DFT results

Formula & Symmetry & System & Functional & Remark & Result \\
\hline
amorphous In-Ga-Zn oxide (In:Ga:Zn = 4:2:3) & - & Zn atom (bonded to 4 O; 2.90 Å from the defect) at interstitial H (charge +1; as a hydroxyl; nearest metals Zn at 2.3 Å, Zn at 2.4 Å, Zn at 2.8 Å, In at 2.9 Å and Zn at 2.9 Å) & r2SCAN & not checked against measurements; a learned potential made the glass; without the cell's charged background, about 0.2 eV higher per unit of positive charge; with the core hole its sign may differ & initial-state Zn 1s binding-energy shift (relative to its element's mean in the defect-free film) 0.28 eV; initial-state Zn 1s binding-energy shift (relative to the same atom without the defect) -0.06 eV \\
gaseous [AlF3]2 & - & name: aluminium trifluoride dimer & B2GP-PLYP-D3(BJ)//ωB97X-D3(BJ) & not checked against measurements & vertical electron affinity 0.05 eV; adiabatic electron affinity (the anion is rearranged) 1.19 eV; anion vertical detachment energy (the anion is rearranged) 4.06 eV \\
an adlayer of atomic N on Si/Ti-terminated C54-TiSi2(131) (axes a < b < c) & - & 1.11 nm² cell & rev-vdW-DF2 & not checked against measurements; lies above a mixture of thinner and denser layers in rev-vdW-DF2 & mean formation energy per adsorbate (5.4 per nm², against N2(g)) -1.27 eV \\
amorphous SiO2 with 4.1 OH per nm² & - & reaction [C2H3O2]* + WF6 → F* + [C2H3O2]WF5 at a full inhibitor layer of acetic acid (bound by AcOH + OH* → C2H3O2* + H2O; 3.4 per nm²), less one molecule per cell,, 1.45 nm² cell & HSE06-D3(BJ)//r2SCAN+rVV10 & not checked against measurements; one patch of a glass that a learned potential made; the slab has a lower form & reaction energy (from the separated reactants to the adsorbed products) -0.90 eV; reaction energy (from the separated reactants to the separated products) 0.07 eV \\
Ir(111) surface alloy with 25 at.% Ru in the outermost layer & - & - & r2SCAN+rVV10 & the added element's arrangement is assumed & d-band centre of top-layer Ir relative to the Fermi level -2.31 eV; d-band centre of top-layer Ru relative to the Fermi level -1.62 eV \\
gaseous Mg(OAc)⁺ & - & singlet, cation of: (acetato)magnesium & ωB97X-D3(BJ) & - & Mg-O distance (center to ligand) 1.914 Å; O-Mg-O angle 70 degrees \\
non-crystalline In–Ga–Zn oxide with [In]:[Ga]:[Zn] = 3:1:2 & - & O atom (bonded to 2 In and 2 Zn; 2.97 Å from the defect) at interstitial H (charge +1; as a hydroxyl; nearest metals Zn at 2.3 Å, Zn at 2.3 Å, In at 2.6 Å, In at 2.9 Å and In at 3.0 Å) & HSE06 on r2SCAN geometries & such values missed their lab check; a learned potential made the glass & quadrupole coupling C_Q of ¹⁷O -2.08 MHz \\
selenium–silver neutral-atom pair in isolation & - & ΔE = E$_{pair}$ − ΣE_atom, lowest electronic state identified & scalar-relativistic r2SCAN & not checked against measurements & interaction energy (2.2 Å apart) -2.070 eV \\
reactant complex (RC) of the protolysis CuCl(g) + H$_2$O$_2$(g) → Cu(OOH)(g) + HCl(g) & - & 2S+1 = 1 & PBE0-D3(BJ)//ωB97X-D3(BJ) & not checked against measurements & enthalpy at 298 K relative to the separated reactants -94.7 kJ/mol \\
C in place of one Ta atom 3.3 Å below the Si-terminated TaSi2(10-12) surface & - & C relaxes off the site & RPBE on rescaled rev-vdW-DF2 geometries & the same calculation in rev-vdW-DF2 missed its lab check on pure metals; a host atom moved far off its site & substitution energy (C taken from gaseous CH4 minus 2 H2, Ta returned to solid Ta) 5.85 eV \\
Al$_3$Sc & #221 & substrate-free layer, 4.01 nm thick, parallel to the (111) plane, 17-atomic-layer-thick film & RPBE on rescaled r2SCAN geometries & this method missed its lab check on elements' work functions & work function 4.19 eV \\
amorphous In-Ga-Zn oxide (In:Ga:Zn = 10:1:1) & - & In atom (bonded to 4 O; 2.98 Å from the defect) at an O vacancy (charge +2; the missing O was bonded to 3 In; nearest metals In at 2.3 Å, In at 2.5 Å, In at 3.0 Å, In at 3.2 Å and In at 3.5 Å) & r2SCAN & such values missed their lab check, which had only other elements; a learned potential made the glass; the sign means little, as η is near 1 & quadrupole coupling C_Q of ¹¹⁵In -221 MHz; field-gradient asymmetry η 0.91 \\
gaseous ZnMe(iPr) & - & name: isopropyl(methyl)zinc & CCSD(T)//ωB97X-D3(BJ) & - & vertical ionization energy 8.69 eV \\
non-crystalline In–Ga–Zn oxide with [In]:[Ga]:[Zn] = 2:1:1 & - & H atom (of a hydroxyl; nearest O at 0.969 and 2.43 Å; its O has In at 2.13 Å (which has 5 O), In at 2.27 Å (6 O)) at interstitial H (charge -1; as a hydroxyl; nearest metals In at 2.6 Å, In at 2.7 Å, Zn at 2.8 Å, Ga at 2.8 Å and Zn at 3.2 Å) & r2SCAN & such values missed their lab check, which had only other elements; a learned potential made the glass; it may ionize in a larger cell; metals trap two of the electrons, and in HSE06 such forms are almost never as stable as charge +1 & quadrupole coupling C_Q of ²H 0.295 MHz; field-gradient asymmetry η 0.07 \\
polar orthorhombic (Pca21) ZrO2 with Sr on 3.12% of the cation sites and compensating vacancies on 1.56% of the O sites & - & (111) film at -1% biaxial strain, one quasi-random Zr31SrO63 cell, uniform polarization reversal through the tetragonal structure & LDA & the same calculation in r2SCAN+rVV10 missed its lab check; real films switch at far lower fields & intrinsic coercive field from the path's steepest slope (forward) 7.9 MV/cm; intrinsic coercive field from the path's steepest slope (backward) 7.1 MV/cm \\
t-Hf$_{0.5}$Zr$_{0.5}$O$_2$ (110) slab in vacuum (P42/nmc, 6 cation layers) & - & indices based on a 3.6 × 3.6 × 5.2 Å unit cell, alternating Hf/Zr layers, 1 substitution(s) of 2 Cl for one O per 26 Å² on each side & r2SCAN+rVV10 & not checked against measurements; the film left that phase as it relaxed, and what it became depends on the search & effective coordination number in cation layer 1 (counted from the surface, mean of both faces) 6.2; effective coordination number in cation layer 2 (counted from the surface, mean of both faces) 6.8; effective coordination number in cation layer 3 (counted from the surface, mean of both faces) 6.8 \\
InGaZnO$_4$ with an amorphous structure & - & Zn atom (bonded to 5 O; to 4 O without the defect; 2.54 Å from the defect) at interstitial H (charge +1; as a hydroxyl; nearest metals Zn at 2.3 Å, Zn at 2.3 Å, Zn at 2.5 Å, In at 2.6 Å and Ga at 2.9 Å) & LAK on r2SCAN geometries & such values missed their lab check; a learned potential made the glass & quadrupole coupling C_Q of ⁶⁷Zn 24.0 MHz \\
gas-phase reaction BiH2(hmds) → BiH + SiMe3(NHSiMe3) & - & hmds: bis(trimethylsilyl)amido & transition-state theory on r2SCAN-D4//PBE0-D3(BJ) & not checked against measurements; the products need a change of spin & log10 of the high-pressure rate constant in s⁻¹ (200 °C) -1.2; log10 of the high-pressure rate constant in s⁻¹ (300 °C) 1.3; log10 of the high-pressure rate constant in s⁻¹ (400 °C) 3.1 \\
the gas-phase reaction Zr(N(CH3)2)3Cp → Zr(N(CH3)2)2(CH3N)Cp + CH3 & - & - & r2SCAN+rVV10//PBE0-D3(BJ) & not checked against measurements & reaction enthalpy at 298 K 298.3 kJ/mol \\
antipolar Pbca polymorph of ZrO$_2$ containing 12.5% gallium in its cation sublattice and 6.25% fluorine in its anion sublattice & - & zero stress, one Zr$_{28}$Ga$_4$O$_{60}$F$_4$ special quasirandom structure (SQS) & r2SCAN+rVV10 & - & effective coordination number of Ga 4.9; mean bond length of Ga 1.979 Å; effective coordination number of Zr 6.8; mean bond length of Zr 2.143 Å; effective coordination number of O 3.3; mean bond length of O 2.118 Å \\
5-fold site of α-AlF$_3$(01-12) & - & reaction Al* + 3 F* + N2H4(g) → Al vacancy + AlF3(N2H4)(g) at a top Al atom (originally bonded to 5 F), periodic surface cell, 1.92 nm² in area & ωB97M-V//r2SCAN+rVV10 & not checked against measurements & overall reaction energy per atom removed 3.65 eV \\
gas-phase abstraction Ru(EtCp)(dmpd) + H → Ru(cyclo[C(CH2CH2)CHCHCHCH])(dmpd) + H2 & - & dmpd: 2,4-dimethylpentadienyl & PW6B95-D3(BJ)//ωB97X-D3(BJ) & the same calculation in ωB97M-V missed its lab check on activation energies; the saddle lies below the separated products & activation enthalpy at 298 K (from separated reactants, doublet path) 27.6 kJ/mol \\
gas-phase dissociative attachment (e + TiCl$_3$(NC$_4$H$_8$) → NC$_4$H$_8$⁻ + TiCl$_3$) & - & ligand: pyrrolidino & B2GP-PLYP-D3(BJ)//ωB97X-D3(BJ) & not checked against measurements & thermochemical threshold energy at 0 K 2.90 eV \\
breaking of the Ge-Si bond in a cluster model of SiGe, Ge(GeH$_3$)$_2$(OH)-SiH$_3$, on reaction with HF in the aqueous phase & - & 3 extra explicit H2O, [etchant] = 1 M, direct route, no adduct & ωB97M-V/SMD//B3LYP-D4 & this method missed its lab check; the change with temperature is unreliable; ωB97M-V's barriers for Ge and SiGe are far above those from measured etch rates & Gibbs energy barrier at 80 °C (largest rise from the reactants or any minimum reached first) 160.8 kJ/mol; log10 of the Eyring rate per bond in s⁻¹ (80 °C, 1 mol/L of etchant) -10.9 \\